{"compound": "MgAs2O6", "space_group": "P-31m", "method": "PBEsol+D3(BJ)", "remark": "doubtful: it includes the strain energy of another functional's geometry", "formation enthalpy [eV atom⁻¹]": -1.78}
{"compound": "ScI3", "system": "Ti substitutional on Sc (Ti_Sc) in a sheet, sublattice concentration 1/8", "method": "PBEsol", "E_vac − E_VBM [eV]": 4.79}
{"compound": "Pd5S2", "space_group": "C2/c, monoclinic", "method": "HSEsol", "calculated bandgap [eV]": 0.00}
{"compound": "MgSc4Ag", "space_group": "P4/mmm, tetragonal", "method": "HSE06", "calculated bandgap [eV]": 0.00}
{"compound": "YIn7", "space_group": "Fm-3m", "system": "neutral In vacancy (next to 10 In and 2 Y), 32-atom cell, Y-rich", "method": "PBEsol", "formation enthalpy [eV]": 0.48}
{"compound": "NiPSe3", "space_group": "R-3, rhombohedral", "system": "2D sheet, 1L", "method": "optB88-vdW", "remark": "not the ground state", "work function φ [eV]": 4.98}
{"compound": "Si2CGe", "space_group": "Cm", "system": "Ga substituting for Si (site 4 of 6), 16.7% Ga", "method": "r2SCAN", "DOS near E_F (about ±0.4 eV) [states/eV per atom]": 0.124}
{"compound": "AuBiOSe", "space_group": "P2_1, monoclinic", "system": "Te substitutional on Se (Te_Se) (site 1 of 2), sublattice concentration 1/8", "method": "r2SCAN", "remark": "doubtful: it includes the strain energy of another functional's geometry", "ΔE_sub [eV]": 0.39}
{"compound": "MgCuAs", "system": "thin film exposing the (11-20) face, thickness: approx. 8 Å, indexing: ordered cell, substitution: Cd for outermost Mg", "method": "HSEsol+SOC", "E_vac − E_VBM [eV]": 4.95}
{"compound": "BaTiAs2O8", "space_group": "P-3", "system": "neutral Ti interstitial, 36-atom cell", "method": "DD-RSH-CAM", "calculated widest gap in the density of states around E_F [eV]": 4.578, "calculated HOMO-LUMO energy gap ΔE_HL [eV]": 4.578}
{"compound": "(100) Hf2IrSi2 surface", "space_group": "Immm, orthorhombic", "system": "3.8 Å thick", "method": "TM", "remark": "doubtful: it includes the strain energy of another functional's geometry", "E_surf [J/m^2]": 2.85}
{"compound": "PtPS", "space_group": "P213", "system": "Br substituting for S, 1 in 16", "method": "PBEsol", "DOS near E_F (about ±0.4 eV) [states/eV per atom]": 0.455}